First-principles data

formula, space group, experiment, functional, calculated Eg [eV]
AlSn2TaO6, R3, -, an optimally tuned hybrid with spin-orbit coupling, 4.6
O6Te2TlY, #14, -, hybrid DFT (HSE06), 4.0
silver bismuthate, #148, optical gap = 0.8 eV (diffuse reflectance), DFT (r2SCAN), 0.0
Li4FeSb2, P4222, -, DFT (r2SCAN), 0.5